Computed values

1. amorphous Ga-Zn-O with Ga:Zn = 1:1, O atom (bonded to 2 Ga and 2 Zn at 1.83 to 2.35 Å), defect-free, melt-quenched sample 8: LAK on r²SCAN geometries (remark: such values missed their lab check; a learned potential made the glass) quadrupole coupling C_Q of ¹⁷O -2.61 MHz
2. amorphous In-Ga-Zn oxide (In:Ga:Zn = 2:3:1), O atom (bonded to 1 In and 2 Ga; 3.92 Å from the defect) (the lower in coupling of 2 such) at interstitial H (charge -1; as a hydroxyl; nearest metals Zn at 2.3 Å, Ga at 2.5 Å, In at 2.7 Å, In at 3.0 Å and Ga at 3.1 Å): HSE06 on r²SCAN geometries (remark: such values missed their lab check; a learned potential made the glass; it may ionize in a larger cell; metals trap two of the electrons, and in HSE06 such forms are almost never as stable as charge +1; includes a lasting rearrangement of the glass) quadrupole coupling C_Q of ¹⁷O 4.32 MHz
3. amorphous Ga-Zn-O with Ga:Zn = 2:1, O atom (bonded to 3 Ga; 2.34 Å from the defect) at interstitial H (charge +1; as a hydroxyl; nearest metals Zn at 2.4 Å, Zn at 2.5 Å, Ga at 2.6 Å, Zn at 2.7 Å and Ga at 3.0 Å): r²SCAN (remark: such values missed their lab check; a learned potential made the glass; includes a lasting rearrangement of the glass) quadrupole coupling C_Q of ¹⁷O 6.29 MHz, field-gradient asymmetry η 0.44
4. amorphous In-Ga-O with In:Ga = 1:1, O atom (bonded to 2 In and 2 Ga; 3.25 Å from the defect) at interstitial H (charge +1; as a hydroxyl; nearest metals Ga at 2.3 Å, Ga at 2.5 Å, In at 2.7 Å, In at 2.8 Å and Ga at 3.3 Å): r²SCAN (remark: such values missed their lab check; a learned potential made the glass; includes a lasting rearrangement of the glass) quadrupole coupling C_Q of ¹⁷O 2.34 MHz, field-gradient asymmetry η 0.68
5. amorphous In-Ga oxide (In:Ga = 1:5), O atom (bonded to 3 Ga; 2.72 Å from the defect) at an O vacancy holding one H (charge +1; as H on metal; the missing O was bonded to 3 Ga; nearest metals Ga at 1.8 Å, Ga at 2.0 Å, Ga at 2.1 Å, Ga at 3.1 Å and Ga at 3.6 Å): HSE06 on r²SCAN geometries (remark: such values missed their lab check; a learned potential made the glass) quadrupole coupling C_Q of ¹⁷O 5.06 MHz
6. amorphous InGaZnO$_{4}$ generated with a cooling rate of 270 K/ps, O atom (bonded to 2 In, 1 Ga and 1 Zn; 3.76 Å from the defect) at an O vacancy with one H 2.1 Å away (charge -1; as H on metal; the missing O was bonded to 1 Ga and 3 Zn; the metals nearest to the vacant site are Ga at 1.7 Å, Zn at 1.8 Å, Zn at 2.0 Å, Zn at 2.6 Å and Zn at 2.7 Å): LAK on r²SCAN geometries (remark: such values missed their lab check; a learned potential made the glass; it may ionize in a larger cell; metals trap two of the electrons, and in HSE06 such forms are almost never as stable as charge +1; includes a lasting rearrangement of the glass) quadrupole coupling C_Q of ¹⁷O 2.09 MHz
7. amorphous In-Ga-O with In:Ga = 3:1, O atom (bonded to 3 In and 1 Ga at 2.02 to 2.22 Å), defect-free, melt-quenched sample 7: r²SCAN with semicore states (remark: such values missed their lab check; a learned potential made the glass) quadrupole coupling C_Q of ¹⁷O 3.24 MHz
8. amorphous Ga-Zn oxide (Ga:Zn = 5:1), O atom (bonded to 2 Ga and 1 Zn at 1.87 to 1.96 Å), defect-free, quenched sample 5: LAK on r²SCAN geometries (remark: such values missed their lab check; a learned potential made the glass; the sign means little, as η is near 1) quadrupole coupling C_Q of ¹⁷O -3.64 MHz
9. amorphous 3:2:1 indium-gallium-zinc oxide, O atom (bonded to 1 In, 2 Ga and 1 Zn; 3.86 Å from the defect) at interstitial H (charge -1; as H on metal; nearest metals Ga at 1.7 Å, Ga at 1.9 Å, Ga at 2.8 Å, Ga at 2.9 Å and In at 3.3 Å): HSE06 on r²SCAN geometries (remark: such values missed their lab check; a learned potential made the glass; usually not the lowest form at this charge) quadrupole coupling C_Q of ¹⁷O -2.87 MHz
10. amorphous In-Ga-Zn oxide (In:Ga:Zn = 1:3:2), O atom (bonded to 1 In, 1 Ga and 2 Zn; 2.78 Å from the defect) at interstitial H (charge -1; as H on metal; nearest metals In at 1.8 Å, In at 2.3 Å, Ga at 2.4 Å, Ga at 2.7 Å and Ga at 3.1 Å): r²SCAN (remark: such values missed their lab check; a learned potential made the glass; usually not the lowest form at this charge; includes a lasting rearrangement of the glass; the sign means little, as η is near 1) quadrupole coupling C_Q of ¹⁷O 3.51 MHz, field-gradient asymmetry η 1
11. amorphous In-Ga-Zn oxide (In:Ga:Zn = 2:1:3), O atom (bonded to 1 In, 1 Ga and 2 Zn; 2.65 Å from the defect) at an O vacancy with one H 3.6 Å away (charge -1; as H on metal; the missing O was bonded to 1 In, 2 Ga and 1 Zn; the metals nearest to the vacant site are Ga at 1.3 Å, In at 1.7 Å, Zn at 2.7 Å, Ga at 3.1 Å and Zn at 3.3 Å): LAK on r²SCAN geometries (remark: such values missed their lab check; a learned potential made the glass; metals trap two of the electrons, and in HSE06 such forms are almost never as stable as charge +1; the sign means little, as η is near 1) quadrupole coupling C_Q of ¹⁷O -3.07 MHz
12. amorphous In-Ga oxide (In:Ga = 1:2), O atom (bonded to 3 Ga; 2.63 Å from the defect) at an O vacancy holding one H (charge -1; as H on metal; the missing O was bonded to 2 In and 2 Ga; nearest metals In at 1.8 Å, Ga at 2.0 Å, In at 2.1 Å, Ga at 2.5 Å and Ga at 3.7 Å): LAK on r²SCAN geometries (remark: such values missed their lab check; a learned potential made the glass; metals trap two of the electrons, and in HSE06 such forms are almost never as stable as charge +1) quadrupole coupling C_Q of ¹⁷O 5.92 MHz
13. amorphous Ga$_{2}$O$_{3}$, O atom (bonded to 3 Ga at 1.83 to 2.00 Å) (the lower in coupling of 2 such), defect-free, melt-quenched sample 7: r²SCAN with semicore states (remark: such values missed their lab check; a learned potential made the glass; the sign means little, as η is near 1) quadrupole coupling C_Q of ¹⁷O -4.14 MHz
14. amorphous 1:4:1 indium-gallium-zinc oxide, O atom (bonded to 3 Ga; 3.94 Å from the defect) at interstitial H (charge -1; as a hydroxyl; nearest metals Ga at 2.3 Å, Ga at 2.4 Å, Ga at 2.6 Å, Ga at 2.7 Å and Ga at 2.8 Å): HSE06 on r²SCAN geometries (remark: such values missed their lab check; a learned potential made the glass; metals trap two of the electrons, and in HSE06 such forms are almost never as stable as charge +1; includes a lasting rearrangement of the glass) quadrupole coupling C_Q of ¹⁷O 5.74 MHz
15. amorphous 10:1:1 indium-gallium-zinc oxide, O atom (neighbours Ga at 1.84 Å (which has 4 O), Zn at 1.91 Å (4 O), In at 2.13 Å (5 O), In at 2.51 Å (6 O); 2.54 Å from the defect) at an O vacancy with one H 2.5 Å away (charge -1; as H on metal; the missing O was bonded to 2 In and 1 Ga; the metals nearest to the vacant site are In at 1.4 Å, Ga at 1.6 Å, In at 2.2 Å, In at 3.2 Å and In at 3.5 Å): LAK on r²SCAN geometries (remark: such values missed their lab check; a learned potential made the glass; metals trap two of the electrons, and in HSE06 such forms are almost never as stable as charge +1) quadrupole coupling C_Q of ¹⁷O 3.82 MHz, field-gradient asymmetry η 0.58
16. amorphous In-Zn-O with In:Zn = 1:2, O atom (bonded to 2 In and 2 Zn; 3.98 Å from the defect) at interstitial H (charge -1; as a hydroxyl; nearest metals Zn at 2.3 Å, Zn at 2.5 Å, In at 2.6 Å, In at 2.6 Å and In at 2.8 Å): LAK on r²SCAN geometries (remark: such values missed their lab check; a learned potential made the glass; it may ionize in a larger cell; metals trap two of the electrons, and in HSE06 such forms are almost never as stable as charge +1; includes a lasting rearrangement of the glass; the sign means little, as η is near 1) quadrupole coupling C_Q of ¹⁷O 1.35 MHz
17. amorphous In-Zn-O with In:Zn = 2:1, O atom (bonded to 4 In; 3.23 Å from the defect) at interstitial H (charge -1; as a hydroxyl; nearest metals Zn at 2.4 Å, In at 2.6 Å, In at 2.7 Å, Zn at 2.8 Å and In at 2.9 Å): LAK on r²SCAN geometries (remark: such values missed their lab check; a learned potential made the glass; it may ionize in a larger cell; metals trap two of the electrons, and in HSE06 such forms are almost never as stable as charge +1; includes a lasting rearrangement of the glass) quadrupole coupling C_Q of ¹⁷O -2.54 MHz
18. amorphous In-Ga-Zn oxide (In:Ga:Zn = 4:1:1), O atom (bonded to 3 In and 1 Zn at 1.93 to 2.48 Å), defect-free, quenched sample 7: LAK on r²SCAN geometries (remark: such values missed their lab check; a learned potential made the glass) quadrupole coupling C_Q of ¹⁷O 3.13 MHz
19. amorphous In-Ga-O with In:Ga = 2:1, O atom (bonded to 3 In; 1.80 Å from the defect) at an O vacancy holding two H (charge +2; as one H on metal and a hydroxyl; the missing O was bonded to 2 In and 2 Ga; nearest metals Ga at 1.9 Å, In at 2.2 Å, In at 2.3 Å, Ga at 3.3 Å and Ga at 3.5 Å): HSE06 on r²SCAN geometries (remark: such values missed their lab check; a learned potential made the glass) quadrupole coupling C_Q of ¹⁷O 4.44 MHz
20. amorphous In-Zn oxide (In:Zn = 1:5), O atom (bonded to 1 In and 3 Zn; 3.88 Å from the defect) (the lower in coupling of 2 such) at interstitial H (charge +1; as a hydroxyl; nearest metals Zn at 2.3 Å, Zn at 2.4 Å, Zn at 2.8 Å, Zn at 2.8 Å and Zn at 2.8 Å): HSE06 on r²SCAN geometries (remark: such values missed their lab check; a learned potential made the glass) quadrupole coupling C_Q of ¹⁷O -3.51 MHz
21. amorphous Ga-Zn-O with Ga:Zn = 1:2, O atom (bonded to 2 Ga and 1 Zn; to 3 Ga and 1 Zn without the defect; 1.68 Å from the defect) at interstitial H (charge -1; as a hydroxyl; nearest metals Zn at 2.5 Å, Ga at 2.5 Å, Zn at 2.6 Å, Ga at 2.7 Å and Zn at 2.8 Å): HSE06 on r²SCAN geometries (remark: such values missed their lab check; a learned potential made the glass; it may ionize in a larger cell; metals trap two of the electrons, and in HSE06 such forms are almost never as stable as charge +1) quadrupole coupling C_Q of ¹⁷O -3.25 MHz
22. amorphous In2O3, O atom (bonded to 4 In at 2.11 to 2.16 Å), defect-free, quenched sample 6: r²SCAN with semicore states (remark: such values missed their lab check; a learned potential made the glass) quadrupole coupling C_Q of ¹⁷O 3.40 MHz
23. amorphous 3:1:1 indium-gallium-zinc oxide, O atom (bonded to 1 In and 2 Ga; 3.62 Å from the defect) at an O vacancy (charge +2; the missing O was bonded to 1 In, 1 Ga and 1 Zn; nearest metals In at 2.1 Å, Ga at 2.1 Å, Zn at 2.4 Å, In at 3.2 Å and Ga at 3.3 Å): LAK on r²SCAN geometries (remark: such values missed their lab check; a learned potential made the glass) quadrupole coupling C_Q of ¹⁷O 4.88 MHz
24. amorphous 1:2:1 indium-gallium-zinc oxide, O atom (bonded to 2 In and 2 Zn; 3.10 Å from the defect) at an O vacancy (charge 0; the missing O was bonded to 1 In, 1 Ga and 1 Zn; nearest metals In at 1.3 Å, Ga at 1.7 Å, Zn at 3.2 Å, In at 3.4 Å and Zn at 3.5 Å): r²SCAN (remark: such values missed their lab check; a learned potential made the glass; includes a lasting rearrangement of the glass) quadrupole coupling C_Q of ¹⁷O 1.88 MHz, field-gradient asymmetry η 0.14